Simulation summary

With r²SCAN, we obtain for the (310) surface of C4Hf5O [I4/m] a surface energy of 1.84 J/m2.

Calculations on the (010) surface of GeIn2N4Zn [Pmn21] with r²SCAN yield a surface energy of 1.59 J/m2.

Calculations on the (001) surface of CaSnSr [Pnma] with r²SCAN yield a surface energy of 0.67 J/m2.

With r²SCAN+rVV10, we obtain for the (100) surface of YHf3N4 [Pm-3m] a surface energy of 1.66 J/m2.